Simulation summary

crystal, space group, case, measured, theory, remark, low-frequency dielectric constant
Ba2CuO2I, R-3m, -, -, PBEsol, -, 9
rock salt MgSe, Fm3̄m, -, -, PBEsol, -, 17
ScInN₂, P4/mmm, -1% isotropic strain within the (001) plane, -, PBEsol, doubtful, 59
Ag₂SiO₃, Cmcm, -, -, PBEsol, doubtful, 10
YLuV₂O₈, I4̄m2, -, -, PBEsol, -, 12
MgSnN₂, R3̄m, -, -, PBEsol, -, 22
diamond (C), -, -1% isotropic strain within the (001) plane, "unstrained C (cubic, Fd-3m): static permittivity 5.7", PBEsol, -, 6
TiSiC₂, P3m1, -, -, PBEsol, doubtful, 23
rock-salt BaS, Fm-3m, -, static permittivity 11.3, PBE+D3, -, 15
K₄ICl₃, Pm3̄m, -, -, PBEsol, -, 7
zinc blende AlP, F4̄3m, -, static permittivity 9.8 (zincblende), PBEsol, -, 11